Simulation summary

With DFT (r2SCAN), we obtain for a Zn atom (bonded to 4 O; 2.66 Å from the defect) at an O vacancy holding one H (charge +1; as H on metal; the missing O was bonded to 3 In and 1 Zn; nearest metals In at 2.1 Å, In at 2.1 Å, In at 2.5 Å, Zn at 2.7 Å and Ga at 3.1 Å) in amorphous InGaZnO4 cooled from the melt at 3 K/ps (remark: not checked against measurements; a learned potential made the glass; without the cell's charged background, about 0.2 eV higher per unit of positive charge; with the core hole its sign may differ) an initial-state Zn 1s core-level shift (CLS) from the mean Zn binding energy in the defect-free film of 0.37 eV and an initial-state contribution to the Zn 1s binding energy shift, referenced to the same atom with no defect present of 0.35 eV.